LiScTe2 [P-3m1, no. 164]
functional: r²SCAN0
calculated minimum direct band gap: 3.016 eV

Ta4ZrNb [P2/m, no. 10]
functional: PET-OMAD-S (machine-learned potential)
largest normal-mode wavenumber at the simulation cell's Brillouin-zone center: 173.3 cm^-1
formation energy referenced to the I4/mmm phases of Ta2Nb and Ta2Zr: 21.04 meV/atom

Ba2CuAgCd2S5 [Cm], +2.25% biaxial strain in the (001) plane
functional: DFT (PBEsol)
remark: without LO-TO splitting
highest-frequency Γ mode without LO–TO splitting: 297 cm^-1

Nb3C2 [P4/mbm, no. 127]
functional: DFT (PBEsol)
lowest zone-centre optic mode frequency (negative when imaginary): 128.0 cm^-1

NbGeP [P4/nmm]
functional: DFT (PBEsol)
single-crystal elastic constant C33: 386.1 GPa
single-crystal elastic constant C44: 47.25 GPa
Voigt-Reuss-Hill Poisson ratio ν_VRH: 0.283
polycrystalline longitudinal elastic wave velocity vl: 6.359 km/s
transverse wave speed cT in a polycrystalline solid: 3.499 km/s
Debye temperature (elastic): 464.3 K

YRh [P63/mmc]
functional: r2SCAN meta-GGA
resistivity ρ at 300 K: 21.0 μΩ·cm

LaRhF6 [R-3]
functional: SevenNet-0 (machine-learned potential)
remark: without LO-TO splitting
highest-frequency Γ mode without LO–TO splitting: 514 cm^-1

L12 NbRu3 [Pm-3m, no. 221]
functional: DFT (PBEsol)
density of states within about 0.2 eV of the Fermi energy: 1.066 states/eV per atom
⟨vF⟩: 4.979 10⁵ m/s

MgK2ZnH6 [Fm-3m]
functional: PET-MAD-S 1.6 (machine-learned potential)
heat of formation: -0.23 eV/atom

CdPbBr6 [R-3, no. 148]
functional: BEEF-vdW
remark: without LO-TO splitting
highest-frequency Γ mode without LO–TO splitting: 138 cm^-1

LaBiRuAlO6 [R3, no. 146]
functional: WC
atomic volume: 11.6 Å^3/atom

Mo3Rh [Fm-3m, no. 225]
functional: HSE06 hybrid DFT
atomic volume: 15.0 Å^3/atom